Computed values

According to revPBE, the (11-20) surface of Al2NP (space group R3m) (7.0 Å film) has an electron affinity of 3.79 eV.
According to DFT-PBE, a (010) film of CoFe (about 8 Å thick ({110} on the underlying cubic axes), with Al for the outermost Fe) has a net moment of 1.25 μB/atom.
At the DFT-PBEsol level, the (0 1 0) MnP-type zirconium monotelluride surface (space group Pnma) (9.3 Å thick layer) shows a work function of 3.72 eV.
At the HSE06+D3(BJ) level, the (0 1 0) MgSnO$_2$ surface (space group P2$_1$/m) (5.3 Å thick layer) shows a calculated smallest direct gap of 2.324 eV.
According to DFT-PBE, Mg$_4$CoO$_5$ (space group R$\bar{3}$m) has a density of states within about 0.4 eV of the Fermi level of 0.232 states/eV per atom, a spin polarisation near the Fermi level of -99.48 % and a largest spin moment on one atom of 2.550 μB.
At the DFT-r2SCAN level, a neutral O vacancy defect (VO) in cubic indium(III) oxide (40-atom simulation cell) shows a mean outward shift of the defect site's first shell of neighbours of -0.023 Å and a largest shift of a host atom of 0.146 Å.
At the DFT-PBE level, a neutral Na vacancy defect (VNa) in NaFeN (space group Cmc2$_1$) (biaxially strained by -1% in the (10$\bar{1}$0) plane (ordered-cell indices), supercell of 24 atoms) shows a mean outward shift of the defect site's first shell of neighbours of 0.021 Å and a largest shift of a host atom of 0.039 Å.
According to DFT-PBEsol, the (1 1 1) L12 AuCu$_3$ surface (space group Pm$\bar{3}$m) (8.6 Å thick layer) has a mean distance to the nearest neighbour of 2.574 Å, a distance between the film's outermost nuclei of 6.505 Å and a shortest distance between two atoms of 2.549 Å.
At the PW91 level, a (100) film of LiAl3 (about 10 Å thick, with Pb for the outermost Al) shows a density of states within about 0.2 eV of the Fermi level of 0.393 states/eV per atom.
According to PBE+D3, an In substitutional on Ba (InBa) in BaSnO$_2$ (space group P4mm) (25% In-doped) has a calculated widest gap near the Fermi level of 0.597 eV and a calculated gap between filled and empty levels of 0.000 eV.
At the DFT-PBE level, a neutral Sb vacancy defect (VSb) (next to 1 Se and 5 Te) in a sheet of Bi$_2$Sb$_2$Se$_3$Te$_3$ (20-atom cell, μ$_i$ = μ$_i$(pure element)) shows a defect formation energy of 1.60 eV.
At the DFT-r2SCAN level, a 2D sheet of MgGeBr$_6$ (space group R3) (layer number N = 1) shows an ionization energy of 7.44 eV.
At the DFT (LDA) level, a 2D sheet of InGaSeTe (remark: doubtful) shows an ionization energy of 5.56 eV.
At the DFT (LDA) level, the (10-10) surface of Ca2NH (space group P-3m1) (15.0 Å film) (remark: doubtful: it includes the strain energy of another functional's geometry) shows a surface energy of 0.96 J/m2.
According to DFT-r2SCAN, a 2D sheet of hafnium ditelluride (space group P$\bar{3}$m1) (N = 2 layers) has a work function of 4.85 eV.
At the DFT (LDA) level, MnFe (space group P4/mmm) (remark: doubtful) shows a volume of 9.9 Å³/atom.
According to PET-OMat-S (machine-learned potential), a P substitutional on S (PS) in calcium sulfide (space group R$\bar{3}$m) (doped at 1 in 16, biaxially strained by +1.2% in the (111) plane) has a substitution energy of 2.91 eV.
According to DFT-PBE, a neutral Zr interstitial in Hf3ZrO8 (space group Amm2) (24-atom cell) has a largest shift of a host atom of 0.201 Å.
According to optB88-vdW, the neutral Zn self-interstitial (Zn$_{i}$) in CdZn$_5$O$_6$ (space group P3m1) (36-atom cell, μ$_i$ = μ$_i$(pure element)) (remark: doubtful: it includes the strain energy of another functional's geometry) has a defect formation energy of 0.98 eV.
According to DFT-PBEsol, Fe$_2$Co$_3$Ga (space group P4/mmm) has a density of states within about 0.2 eV of the Fermi level of 0.497 states/eV per atom, a spin polarisation near the Fermi level of -27.97 %, a shear modulus (Hill average) of 98.18 GPa, a Young's modulus (Hill average) of 254.6 GPa, an elastic constant C11 of 281.3 GPa and an elastic constant C12 of 173.1 GPa.
According to DFT-r2SCAN, the (11-20) surface of TiSiC2 (space group P3m1) (4.8 Å film) has an electron affinity of 4.11 eV.
According to DFT-PBEsol, the (11$\bar{2}$0) Ca$_2$SbCl surface (space group P3m1) (9.2 Å thick layer) has an electron affinity of 2.80 eV.
At the HSEsol level, a neutral W vacancy defect (VW) in MoWSSe$_3$ (space group P3m1) (24-atom simulation cell) (remark: doubtful: the step to a band edge, which was taken from another method's bands, may not hold here) shows a calculated gap between filled and empty levels of 0.000 eV.
At the DFT-PBE level, Fe substituting for Ga (site 1 of 5) in Ga5AlPAs5 (space group Pm) (1 in 10) (remark: doubtful) shows a substitution energy of 1.75 eV.